Calculated properties

Calculations on Ba2Cu4SnGe3 in P-4m2 with r2SCAN yield a plasma frequency ω_p of 4.78 eV, an rms electron group velocity at E_F of 6.40 ×10⁵ m/s, an electrical resistivity times electron MFP of 14.2 ×10⁻¹⁶ Ω m², a plasma frequency along the direction where it is lowest of 3.61 eV, an ω_p,max of 5.27 eV and a ρλ product along the best axis of 11.7 ×10⁻¹⁶ Ω m².
Calculations on hexagonal Ni12Nb2P7 in P-6 with r2SCAN yield a plasma frequency ω_p of 2.08 eV, an rms electron group velocity at E_F of 2.90 ×10⁵ m/s, an electrical resistivity times electron MFP of 34.8 ×10⁻¹⁶ Ω m², a plasma frequency along the direction where it is lowest of 2.01 eV, an ω_p,max of 2.12 eV and a ρλ product along the best axis of 33.3 ×10⁻¹⁶ Ω m².
With r²SCAN+rVV10, we obtain for Y2AuTe in Cmcm a plasma frequency ω_p of 2.77 eV, an rms electron group velocity at E_F of 3.95 ×10⁵ m/s, an electrical resistivity times electron MFP of 27.3 ×10⁻¹⁶ Ω m², a plasma frequency along the direction where it is lowest of 1.33 eV, an ω_p,max of 4.03 eV and a ρλ product along the best axis of 13.4 ×10⁻¹⁶ Ω m².
With r2SCAN, we obtain for orthorhombic Rh6Mg5Te in Cmmm a plasma frequency ω_p of 4.30 eV, an rms electron group velocity at E_F of 6.66 ×10⁵ m/s, an electrical resistivity times electron MFP of 19.1 ×10⁻¹⁶ Ω m², a plasma frequency along the direction where it is lowest of 4.10 eV, an ω_p,max of 4.42 eV and a ρλ product along the best axis of 17.2 ×10⁻¹⁶ Ω m².